orthorhombic Mg3Pb5S8 (Amm2, #38), neutral v_S (site 6 of 6), 32-atom cell, from the pure elements / LDA (remark: doubtful: it includes the strain energy of another functional's geometry) / defect formation energy: 2.78 eV
ZrTi3C2Se2 (P3m1), neutral Se interstitial, 32-atom cell, from the pure elements / OFR2 (remark: doubtful: it includes the strain energy of another functional's geometry) / defect formation energy: 5.87 eV
RbGaPH (P3m1), neutral Rb vacancy, 36-atom cell, from the pure elements / r²SCAN+D3(BJ)-ATM / defect formation energy: 2.52 eV
MgCd3Hg4Te8 (Pmm2), neutral F interstitial, 32-atom cell, from the pure elements / HSE06 (remark: doubtful: it includes the strain energy of another functional's geometry) / defect formation energy: -1.27 eV
Sr2CoCuP2 (P-6m2), neutral P vacancy (next to 3 Cu), 24-atom cell, from the pure elements / PBEsol / defect formation energy: 3.38 eV
orthorhombic ordered Sn0.5Si1.5GeC (Fmm2, #42), neutral Ge_Sn, 32-atom cell, from the pure elements / HSE06 (remark: doubtful: it includes the strain energy of another functional's geometry) / defect formation energy: -0.35 eV
cubic Sc2CrH6 (Fm-3m, #225), neutral Li_i, 36-atom cell, from the pure elements / rSCAN (remark: doubtful: it includes the strain energy of another functional's geometry) / defect formation energy: 0.60 eV
cubic Yb4Bi3 (I-43d, #220), neutral C_i, 28-atom cell, Yb-rich / MACE-MPA-0 (machine-learned potential) / defect formation energy: 3.07 eV